Computed values

Within DFT-HSE06, Bi incorporated on the Ti sublattice (Bi_Ti) in Ti₃AuH₃ (Pm-3n) (1 in 12) (remark: doubtful: it includes the strain energy of another functional's geometry) is found to have a substitutional energy of 3.3 eV. Within DFT-HSE06, Hg incorporated on the Cd sublattice (Hg_Cd) in Cd₂Zn₂SSe₃ (Amm2) (1 in 8) is found to have a substitutional energy of 0.9 eV. Ga substituting for Mg in MgO2 (Pa-3) (1 in 16) was studied in r2SCAN+rVV10, where its substitutional energy equals 4.2 eV. Within DFT-PBEsol, Zr incorporated on the U sublattice (Zr_U) in Th3P4-type U₃Sb₄ (1 in 12) is found to have a substitutional energy of -1.0 eV. Within DFT (LDA), Si incorporated on the Al sublattice (Si_Al) (12-fold site) in G-phase Ti₆Ni₇Al₁₆ (1 in 16) (remark: doubtful: it includes the strain energy of another functional's geometry) is found to have a substitutional energy of -0.6 eV. Ge incorporated on the Al sublattice (Ge_Al) (site 1 of 2) in YInAl₄N₆ (Cm) (1 in 12) was studied in DFT-PBEsol, where its substitutional energy equals 3.5 eV. Sn incorporated on the Sc sublattice (Sn_Sc) in Sc₄AlN₅ (I4/m) (1 in 12) was studied in DFT (LDA) (remark: doubtful: it includes the strain energy of another functional's geometry), where its substitutional energy equals 5.3 eV. Cd substituting for Ag in Y3Ag3SnSe8 (R-3m) (1 in 6) was studied in r2SCAN+rVV10+SOC (remark: doubtful: it includes the strain energy of another functional's geometry), where its substitutional energy equals -1.0 eV. Within MS-B86bl, Cl incorporated on the Te sublattice (Cl_Te) (site 3 of 3) in Mo₄S₂Se₃Te₃ (P1) (1 in 6) (remark: doubtful: it includes the strain energy of another functional's geometry) is found to have a substitutional energy of 0.6 eV. Bi incorporated on the Sn sublattice (Bi_Sn) in TiRuIrSn (I-4m2) (1 in 8) was studied in vdW-DF2 (remark: doubtful: it includes the strain energy of another functional's geometry), where its substitutional energy equals 1.6 eV. W incorporated on the Ta sublattice (W_Ta) (site 2 of 4) in Ta₂NbCN₂ (Cm) (1 in 12) was studied in DFT-r2SCAN, where its substitutional energy equals 0.5 eV. Within DFT (LDA), P incorporated on the N sublattice (P_N) in CaSnN₂ (I-42d) (1 in 16) (remark: doubtful: it includes the strain energy of another functional's geometry) is found to have a substitutional energy of 0.9 eV. N incorporated on the O sublattice (N_O) in CaZrTeO₆ (P312) (1 in 18) was studied in DFT-r2SCAN, where its substitutional energy equals 5.0 eV. Hg incorporated on the Al sublattice (Hg_Al) (site 6 of 6) in Al₈P₇As (Amm2) (1 in 16) was studied in PET-OMat-S+D3(BJ) (machine-learned potential), where its substitutional energy equals 2.1 eV. Au incorporated on the Mn sublattice (Au_Mn) in MnN (I4/mmm) (1 in 16) was studied in DFT-HSE06 (remark: doubtful: the cell isn't fully relaxed), where its substitutional energy equals 5.6 eV. Nb incorporated on the Mo sublattice (Nb_Mo) (next to 1 Mo and 7 Ta) in Ta₄Mo₃ (R3m) (1 in 12) was studied in PET-OMAD-S (machine-learned potential), where its substitutional energy equals 0.4 eV. Within DFT-HSE06, Cd incorporated on the Pd sublattice (Cd_Pd) (next to 2 Al, 7 Pd and 4 Sc) in Sc₂Pd₅Al (Pbam) (1 in 20) (remark: doubtful: it includes the strain energy of another functional's geometry) is found to have a substitutional energy of 2.3 eV. Cl substituting for O (site 2 of 5) in LuScHfO5 (Cmc21) (1 in 20) was studied in MACE-MPA-0 (machine-learned potential), where its substitutional energy equals 4.1 eV. Se incorporated on the S sublattice (Se_S) (site 1 of 2) in In₃Ga₃S₂Te₄ (Cm) (1 in 6) was studied in DFT (LDA) (remark: doubtful: it includes the strain energy of another functional's geometry), where its substitutional energy equals 0.2 eV. Within PBEsol+D3(BJ), Si substituting for As in Al4P3As (P3m1) (1 in 4) is found to have a substitutional energy of 2.0 eV. Within SCAN, Nb incorporated on the Mg sublattice (Nb_Mg) in AlB2-type MgB₂ (1 in 8) (remark: doubtful: it includes the strain energy of another functional's geometry) is found to have a substitutional energy of -1.5 eV. Within DFT-HSE06, Cl incorporated on the O sublattice (Cl_O) (site 1 of 3) in HfAsO₄F (C2/m) (1 in 16) is found to have a substitutional energy of 3.2 eV. Cd incorporated on the Ga sublattice (Cd_Ga) (site 3 of 3) in Ga₃AlAs₄ (P2₁) (1 in 12) was studied in DFT-HSE06 (remark: doubtful: it includes the strain energy of another functional's geometry), where its substitutional energy equals 1.0 eV. Pb incorporated on the Al sublattice (Pb_Al) (8-fold site) in HfNi₄Al₃ (R-3m) (1 in 12) was studied in DFT-r2SCAN, where its substitutional energy equals 2.8 eV.